| crystal | space group | system | theory | remark | γ_surf [J/m²] |
|---|---|---|---|---|---|
| (001)-oriented IrSiTa surface | Pnma | 14.5 Å film | hybrid DFT (HSE06) | doubtful: it includes the strain energy of another functional's geometry | 3.3 |
| (11-20)-oriented ordered Ta0.5Nb0.5W2 surface | P-3m1 | 6.8 Å film | DFT (r2SCAN) | - | 3.3 |
| (100)-oriented Ir2PdSi2 surface | P4/mbm | 10.5 Å film | r2SCAN+SOC | - | 2.2 |
| (111)-oriented HoIn3 surface | Pm-3m | 5.3 Å film | DFT-PBEsol | - | 0.8 |
| (010)-oriented Cd3HgS3Se surface | Cm | 10.4 Å film | vdW-DF2 | doubtful: it includes the strain energy of another functional's geometry | 0.3 |
| gadolinium niobate (GdNbO4) | I41/a | (001)-oriented surface, 11.0 Å film | DFT-PBEsol | - | 0.9 |
| (010)-oriented FePt3V2 surface | Cmmm | 22.6 Å film | r2SCAN+rVV10 | not the ground state; doubtful: it includes the strain energy of another functional's geometry | 2.9 |
| (110)-oriented inverse Heusler CoMn2Sb surface | - | 4.2 Å film | vdW-DF-cx | doubtful: it includes the strain energy of another functional's geometry | 1.7 |
| Ta6Nb | R-3 | (10-11) surface, 8.2 Å film | r2SCAN+SOC | doubtful: it includes the strain energy of another functional's geometry | 2.8 |
| (010)-oriented LaN2 surface | C2/c | 8.2 Å film | r2SCAN+SOC | doubtful: it includes the strain energy of another functional's geometry | 1.1 |
| tantalum dioxide (TaO2) | P21/c | (010)-oriented surface, 4.8 Å film | MACE-MPA-0 (machine-learned potential) | - | 1.2 |
| (11-20)-oriented InSe2V surface | P-6m2 | 8.2 Å film | hybrid DFT (HSE06) | doubtful: it includes the strain energy of another functional's geometry | 0.7 |
| (100)-oriented As4BeGe2Zn surface | I-42m | 5.5 Å film | DFT-PBEsol | - | 0.9 |
| (100)-oriented MgPt2Si2 surface | C2/m | 9.9 Å film | rVV10 | doubtful: it includes the strain energy of another functional's geometry | 1.3 |
| FeCoPtNi | I-4m2 | (100) surface, 3.7 Å film | r2SCAN+rVV10 | doubtful: it includes the strain energy of another functional's geometry | 2.7 |
| westerveldite (iron arsenide) | - | (001)-oriented surface, 5.9 Å film | HSEsol | not the ground state; doubtful: it includes the strain energy of another functional's geometry | 0.6 |
| (100)-oriented ordered In0.8Al0.2As surface | I-4 | 14.2 Å film | DFT-PBEsol | - | 0.8 |
| PdAu3In3Sn3 | P3m1 | (11-20) surface, 4.4 Å film | DFT-PBEsol | - | 0.8 |
| (001)-oriented Mo3NZn2 surface | P4132 | 10.1 Å film | TM | doubtful: it includes the strain energy of another functional's geometry | 2.9 |
| IrCo2NiGa4 | R-3m | (10-10) surface, 5.9 Å film | r2SCAN+rVV10 | doubtful: it includes the strain energy of another functional's geometry | 2.0 |
| (100)-oriented AsCuPdSbSr surface | P4/nmm | 6.8 Å film | DFT-PBEsol | - | 0.8 |
| MgAuCu2 | I4/mmm | (100) surface, 5.8 Å film | HSEsol+SOC | doubtful: it includes the strain energy of another functional's geometry | 1.4 |
| MgLaPd2Zn | I-4m2 | (100) surface, 6.0 Å film | DFT (r2SCAN) | - | 1.1 |
| (111)-oriented CuSn2 surface | Fm-3m | 18.5 Å film | DFT (r2SCAN) | - | 0.5 |